Q: What does GGA-PBEsol give for SrMg2PtPb (space group Fmm2)?
A: The calculated band gap is 0.00 eV.

Q: What does B3PW91 give for AuKS (space group #62)?
A: The calculated band gap is 3.45 eV.

Q: What does vdW-DF-cx give for Al₃Ti₄ (space group #139)?
A: The calculated band gap is 0.00 eV.

Task: estimate the r²SCAN result for AlNi₂Pt₂ (space group #12).
Answer: calculated band gap 0.00 eV

Task: estimate the HSE06 result for BiSbSc₃Te (space group #15).
Answer: calculated band gap 0.00 eV

Q: What does r2SCAN0 give for BeMg₂Te₄Zn (space group #111)?
A: The calculated band gap is 3.69 eV.

Task: estimate the HISS result for ordered ZrS₁.₇₅Te₀.₂₅ (space group #160).
Answer: calculated band gap 1.07 eV

Task: estimate the optB88-vdW result for AgCu2Ga (space group P-6m2) (on the lattice of AgCu2Al).
Answer: calculated band gap 0.00 eV

In the lab, unstrained ZnS (2H, P63mc) shows a band gap of 3.91 eV (2 K, gap at Gamma).
Task: estimate the GLLB-SC result for wurtzite zinc sulphide (shear strain of +4.5% between the [0001] and [112̄0] directions).
Answer: calculated band gap 3.63 eV

Q: What does evGW0@r2SCAN give for KAgO2 (space group C2/c)?
A: The calculated band gap is 3.98 eV.

Task: estimate the DD-RSH-CAM result for Ga₂SiTe (space group #122).
Answer: calculated band gap 1.40 eV

Task: estimate the HSE06 result for Ca₂Ir₂SiZn (space group #99).
Answer: calculated band gap 0.00 eV